Computed values

H/AlN(0001), with the reaction site excluded from the H coverage, reaction GaCH3(g) + NH2* → NH(GaH(CH3))* (insertion in a surface bond) at a surface Al atom, H on three top atoms in four, a neighbouring Al bears H, 1.00 nm² cell by r²SCAN+rVV10 (remark: the surface rearranged as it relaxed) -> bond distance of the new Ga-N bond in the product state 1.83 Å, bond distance of the new Ga-H bond in the product state 1.79 Å
clean GaN(10-10) surface, reaction Ga(CH3)3(g) → Ga(CH3)2* + CH3* (dissociative adsorption; Ga(CH3)2 goes to the N atom and CH3 to the Al atom) at two bonded surface atoms (bare Al and bare N), 1.32 nm² cell by r²SCAN+rVV10 -> bond distance of the new Ga-N bond in the product state 1.92 Å, bond distance of the new C-Al bond in the product state 1.98 Å
GaN (000-1) face covered with adsorbed hydrogen, reaction GaH(g) + H* → GaH2* (insertion in a surface bond) at a surface N atom, H on three top atoms in four, 1.05 nm² cell by r²SCAN+rVV10 -> bond distance of the new Ga-N bond in the product state 2.06 Å, bond distance of the new Ga-H bond in the product state 1.56 Å